DFT results

Q: What does HSE06+D3(BJ) give for an O vacancy near the interface of amorphous HfO2 on monolayer WS2 (1.1 Å into the amorphous HfO2 from interface 1, at a site bonded to 2 Hf) (remark: one site in one model; the defect moves or rebonds away from this site)?
A: The net spin moment (charge state +2) is 0.00 μB and the shortest distance across the vacancy, Hf-Hf (charge state +2) is 3.39 Å.

Q: What does r²SCAN+rVV10 give for a freestanding (110)-oriented tetragonal HfO2 (P42/nmc) thin film with a thickness of 6 cation layers (planes indexed in a 3.6 × 3.6 × 5.2 Å lattice, strained by +1.5% along both in-plane axes, bare surfaces, constrained to retain its symmetry) (remark: not checked against measurements; keeps its phase only while its symmetry is held)?
A: The surface stress along the cell's 5.12 Å edge (positive if tensile) is 3.87 N/m, the surface stress perpendicular to the cell's 5.12 Å edge (positive if tensile) is 6.77 N/m and the magnitude of the shear surface stress along the cell's 5.12 Å edge is 0.02 N/m.

Task: estimate the transition-state theory on HSE06-D3(BJ)//r²SCAN+rVV10 result for the reaction O-H* + Ru(EtCp)(NC4H4) → O-Ru(EtCp)* + pyrrole (Ru(EtCp)(NC4H4) = (ethylcyclopentadienyl)(pyrrolyl)ruthenium) on amorphous WO3 with 4.1 OH per nm² (a model of tungsten's native oxide) (1.46 nm² cell, gas at 10 Pa) (remark: r2SCAN+rVV10 missed its lab check on sticking probabilities; one patch of a glass that a learned potential made).
Answer: log10 of the net rate per site in s⁻¹, ignoring competing reactions (150 °C) 3.9, log10 of the net rate per site in s⁻¹, ignoring competing reactions (250 °C) 4.2, log10 of the net rate per site in s⁻¹, ignoring competing reactions (350 °C) 4.1 and log10 of the net rate per site in s⁻¹, ignoring competing reactions (450 °C) 4.0

Task: estimate the optB88-vdW//r²SCAN+rVV10 result for the reaction O-H* + HfCl4 → O-HfCl3* + HCl at a full inhibitor layer of bis(dimethylamino)dimethylsilane (bound by SiMe2(NMe2)2 + H* → SiC4H12N* + C2H7N; 2.3 per nm²), less one molecule per cell, on hydroxylated monoclinic ZrO2(-111) with 4.5 bridging OH nm⁻² (supercell area of 1.33 nm²) (remark: not checked against measurements).
Answer: transition-state energy (relative to the separated reactants) -1.99 eV, activation barrier (from the adsorbed state) 1.04 eV, shift of the transition-state energy by the inhibitor (inhibited less uninhibited surface, each at its best site) 0.11 eV, reaction energy (from the separated reactants to the adsorbed products) -2.41 eV and reaction energy (from the separated reactants to the separated products) -2.03 eV

Q: What does HSE06-D3(BJ)//r²SCAN+rVV10 with a ωB97M-V cluster correction give for the reaction SnCl4(g) + H* → SnCl3* + HCl(g) (exchange with a surface group; the two bonds swap partners) at a surface Si atom on H:Si(111) surface (simulation cell of area 1.15 nm²) (remark: not checked against measurements; other bonds change too)?
A: The reaction energy (from the separated reactants to the separated products) is -0.36 eV, the reaction energy (from the separated reactants to the adsorbed products, before desorption) is -0.61 eV and the desorption energy of the gaseous product is 0.25 eV.

Task: estimate the transition-state theory on rev-vdW-DF2//r²SCAN+rVV10 result for the reaction MoCl5 → MoCl4* + Cl* at a full inhibitor layer of butyl(dimethylamino)dimethylsilane (bound by SiMe2(nBu)(NMe2) → SiC8H20N* + ½ H2; 2.0 per nm²), less one molecule per cell, on bare Mo(110) (1.54 nm² cell, gas at 10 Pa) (remark: not checked against measurements; from a constrained structure, not a true saddle; its electronic state is in doubt; with estimated vibrations).
Answer: log10 of the rate constant of the reaction from the adsorbed state in s⁻¹ (400 °C) 12.3

Task: estimate the r²SCAN+rVV10 result for the band of the antisymmetric Si-O stretch of O bonded to two Si (the lower in wavenumber of 2 such; one mode per cell) at the reacting site after the step O-H* + O-SiCl3* → (O)2SiCl2* + HCl (earlier: SiCl4 binds at O-H and loses Cl as HCl) on a-SiO2 surface at a coverage of 4.1 OH/nm² (simulation cell of 1.5 nm²) (remark: such values missed their lab check in r2SCAN+rVV10; one small patch, and a learned potential made the glass; the product may have lower forms).
Answer: harmonic wavenumber 976 cm-1 and harmonic wavenumber with D in place of H 972 cm-1

Task: estimate the r²SCAN result for amorphous-phase Cu60Zr40 (spin-restricted) (remark: not checked against measurements; a learned potential made the glass).
Answer: density 7.67 g/cm³ and density of states at the Fermi level 0.73 states/(eV atom)

Q: What does PBEsol+SOC + Landauer transport give for the Σ83 (992)[1-10] symmetric tilt grain boundary in bcc W (remark: the same calculation in r2SCAN missed its lab check)?
A: The specific resistance is 1.32 fΩ m², the mean electron reflection probability is 50.0 % and the Landauer conductance per area is 0.3803 ×10¹⁵ S/m².

Q: What does HISS give for near-interfacial V_O with a neighboring 2 O → 2 N substitution in the a-SiO2/a-InGaZnO4 stack (model 2) (2.3 Å into the a-InGaZnO4 from interface 1) (remark: one site in one model; a metastable level in HSE06; the glass itself may hold the carrier; includes a wider rearrangement of the stack; an unsure charge correction; its depth differs with its charge; the same calculation in HSE06 missed its lab check)?
A: The transition level above valence band of amorphous InGaZnO4 (+3/+2) is 2.90 eV.

Task: estimate the r²SCAN + Landauer transport result for the (211) twinning boundary in the MnP-type phase of NiSi (remark: this method missed its lab check on pure metals' clean boundaries).
Answer: specific resistance 1.50 fΩ m², mean electron reflection probability 48.4 % and Landauer conductance per area 0.3232 ×10¹⁵ S/m²

Task: estimate the HSE06+rVV10 on r²SCAN+rVV10 geometries result for single Ag atom on Se-deficient freestanding monolayer GaSe, one Se atom removed from the top surface (remark: the same calculation in r2SCAN+rVV10 missed its lab check).
Answer: binding energy (at its deepest site, against the free atom, positive if bound) 2.10 eV, energy relative to the free atom (at the transition state for passing through) -0.34 eV, energy relative to an adatom on the pristine sheet (at its deepest site) -1.57 eV and energy relative to an adatom on the pristine sheet (at the transition state for passing through) 0.20 eV

Task: estimate the RPBE//rev-vdW-DF2 result for Pt(111) slab with a CH3C adsorbate layer (A = 1.29 nm²).
Answer: mean formation energy per adsorbate (0.8 per nm², against CH4(g) and H2(g)) 1.48 eV, mean formation energy per adsorbate (3.1 per nm², against CH4(g) and H2(g)) 1.63 eV, mean formation energy per adsorbate (4.7 per nm², against CH4(g) and H2(g)) 1.79 eV, mean formation energy per adsorbate (6.2 per nm², against CH4(g) and H2(g)) 2.03 eV, mean formation energy per adsorbate (7.8 per nm², against CH4(g) and H2(g)) 2.32 eV and mean formation energy per adsorbate (8.6 per nm², against CH4(g) and H2(g)) 2.49 eV

Q: What does transition-state theory on r²SCAN+rVV10 give for the reaction Si-H + H2O → Si-OH + H2 of one molecule with one Si-H bond in hydrogenated amorphous SiC with 42 atomic percent hydrogen (simulated as Si40C44H60) (single representative bond, r = 1.48 Å, attacked Si: r(Si-H) = 1.48 Å, r(Si-C) = 1.85/1.87/1.89 Å, leaving H: bound to 1 Si) (remark: not checked against measurements; the glass is a bond-switching model; no tunnelling or back reaction)?
A: The log10 of the prefactor in s⁻¹ (including the zero-point term, 900 °C) is 11.9.

Q: What does r²SCAN+rVV10 give for the reaction Si-CH3 + HCl → Si-Cl + CH4 of one molecule with one Si-CH3 bond in organosilicate glass (SiCOH) with one methyl group to each Si (modelled as Si22C22O33H66) (at one 1.84 Å bond picked for a low transition state, with the attacked Si bonded to 3 O and 1 C, and the leaving C to 3 H and 1 Si at angles of 111°, 111° and 112° to the bond, at the transition state) (remark: the glass is a bond-switching model)?
A: The Bader charge of the attacked Si is 3.15 e, the Bader charge of the leaving C is -0.43 e, the Bader charge of the molecule's Cl is -0.72 e and the Bader charge of the transferred H is 0.06 e.

Q: What does r²SCAN give for O_i in a-InGaZnO4 (charge 0, as a peroxide ion, with O bonded to Ga at 2.00 Å, Zn at 2.28 Å, and O bonded to Ga at 1.93 Å, Zn at 2.14 Å, In at 2.43 Å) (remark: a learned potential made the glass)?
A: The O-O bond length is 1.498 Å, the highest harmonic wavenumber of the defect's atoms, with the host held is 862 cm-1 and the mean Bader charge of that O is -0.74 e.

Task: estimate the r²SCAN ΔSCF result for P_Se–V_Se in 2H-tungsten diselenide (2H polytype, at the measured lattice, charge -1, atom: P with 3 W at 2.42 to 2.46 Å, part of the defect) (remark: such values missed their lab check, which had only other elements).
Answer: core-level P 2p binding-energy shift (relative to P on Se's site at charge -1) 0.04 eV, initial-state part of the P 2p shift (relative to P on Se's site at charge -1) 0.08 eV and final-state (screening) part of the P 2p shift (relative to P on Se's site at charge -1) -0.04 eV

Task: estimate the rev-vdW-DF2//r²SCAN+rVV10 result for the reaction Ta(NMe2)5 → C10H29N5Ta* + H* (by C-H scission; Ta(NMe2)5 = pentakis(dimethylamido)tantalum) at a full inhibitor layer of butanethiol (bound by BuSH → C4H9S* + ½ H2; 5.7 per nm²) on Ru (0001), bare (supercell area of 1.57 nm²) (remark: not checked against measurements; a surface atom is drawn up, over an unknown barrier; from a constrained structure, not a true saddle).
Answer: transition-state energy (relative to the separated reactants) 6.08 eV, activation barrier (from the adsorbed state) 6.64 eV and shift of the transition-state energy by the inhibitor (inhibited less uninhibited surface, each at its best site) 7.54 eV

Task: estimate the ωB97M-V//ωB97X-D3(BJ) result for the dissociation of SnHBr3⁻ into SnBr3⁻ and H in the gas phase (remark: not checked against measurements).
Answer: dissociation energy at 0 K 0.85 eV

Task: estimate the LDA on rescaled PBEsol geometries result for the (4 4 -1) facet of nickel monoaluminide (NiAl) [Pm-3m, no. 221] (unreconstructed stepped surface with (110) terraces, edge termination ranked second in stability by PBEsol at midpoint chemical potentials, minimum coordination number 7 (on Ni), Al-deficient by 0.5 atoms per period vs. bulk and terraces) (remark: not checked against measurements).
Answer: work function 4.9 eV

Task: estimate the transition-state theory on rev-vdW-DF2//r²SCAN+rVV10 result for the etch step (*Ge)2GeBr2 + HBr(g) → (*Ge)GeBr3 + *GeH (HBr breaking the Ge-Ge back bond; once the site has reacted with 1 Br2) on Ge(100)-(2×1), with one Br on each dimer atom (1.28 nm² cell) (remark: r2SCAN+rVV10 missed its lab check on barriers; includes the strain of a crowded layer; one ligand starts as a bridge to another atom; other bonds change too).
Answer: log10 of the rate of crossing the barrier in s⁻¹ (from the gas at 1 Torr, per free site, 25 °C) -24.9, log10 of the rate of crossing the barrier in s⁻¹ (from the gas at 1 Torr, per free site, 250 °C) -13.2, log10 of the rate of crossing the barrier in s⁻¹ (from the gas at 1 Torr, per free site, 600 °C) -6.8, log10 of the rate constant of crossing the barrier in s⁻¹ (from the adsorbed state, 25 °C) -18.9 and log10 of the rate constant of crossing the barrier in s⁻¹ (from the adsorbed state, 250 °C) -6.0

Task: estimate the LAK + Boltzmann transport result for CsCl-type IrAl(110) surface with an annealed, randomly deposited O coverage of 4.0 nm⁻² (2 structures sampled and averaged, surface repeat unit of 101 Å²) (remark: the same calculation in r2SCAN missed its lab check on pure metals; a wider cell would probably scatter more).
Answer: diffuseness 1 - p of electron scattering (share of drift momentum lost, 0 if specular) 0.481, added resistivity times thickness per surface of a thick film (averaged over current directions) 23.50 μΩ cm nm, added resistivity times thickness per surface of a thick film (current along [001]) 14.28 μΩ cm nm and added resistivity times thickness per surface of a thick film (current along [1-10]) 33.00 μΩ cm nm

Task: estimate the G0W0 from r²SCAN + r²SCAN relaxation energies result for the point defect Sb_P in cubic aluminum phosphide (remark: not converged with the cell's size; not checked against measurements).
Answer: transition level above valence band (+1/0) 0.20 eV

Q: What does LAK + Boltzmann transport with a constant mean free path give for SrAl2H2 [P-3m1, no. 164] (structure optimized with r2SCAN) (remark: not checked against measurements; its Fermi surface is small, so slight doping could change this greatly)?
A: The transverse orbital magnetoresistance Δρ/ρ (averaged over three axes, with field times mean free path at 100 T nm) is 3.2 %, the transverse orbital magnetoresistance Δρ/ρ (averaged over three axes, with field times mean free path at 1000 T nm) is 190 %, the longitudinal orbital magnetoresistance Δρ/ρ (averaged over three axes, with field times mean free path at 100 T nm) is 0.98 % and the longitudinal orbital magnetoresistance Δρ/ρ (averaged over three axes, with field times mean free path at 1000 T nm) is 27 %.